Computed values

cubic nickel silicide (Ni₃Si) [Fm3̄m, No. 225] / DFT (LDA) / density of states N(E) averaged over approximately EF ± 0.2 eV 0.652 states/eV per atom / average Fermi velocity 4.622 10⁵ m/s
trigonal SbGa₃N₂P₂ [P3m1, No. 156] / r2SCAN+D4 / density of states N(E) averaged over approximately EF ± 0.2 eV 0.198 states/eV per atom
orthorhombic RuAu₄Cu₃ intermetallic [Pmmm, No. 47] / HISS / density of states N(E) averaged over approximately EF ± 0.2 eV 0.246 states/eV per atom
orthorhombic PdCuAuIn intermetallic [Pmmm, No. 47], at a pressure of 3 GPa / SCAN+rVV10 / density of states N(E) averaged over approximately EF ± 0.2 eV 0.356 states/eV per atom / average Fermi velocity 7.857 10⁵ m/s